Computed values

A Hg_Cu center in wurtzite-stannite HgCu₂GeS₄ was studied in HSE06 (remark: further charges may be stable), where its transition level above valence band (+1/0) equals 1.18 eV and its transition level below conduction band (+1/0) equals 0.01 eV.
Within r²SCAN with HSE06 band edges, an Oᵢ center in Nb₂Ba₄TeO₁₂ [R3m, no. 160] (remark: further charges may be stable) is found to have a unpaired electrons (charge +4) of 0.00, a unpaired electrons (charge +3) of 1, a unpaired electrons (charge +1) of 1, a unpaired electrons (charge 0) of 0.00 and a unpaired electrons (charge -2) of 0.00.
A neutral V_Co center in Pt₃Co [Pm-3m, no. 221] (Co-rich) was studied in r2SCAN, where its formation energy equals 1.02 eV.
Within r2SCAN, a (100)-oriented orthorhombic WP surface (P-terminated, with W beneath) is found to have a surface energy of 2.22 J/m2.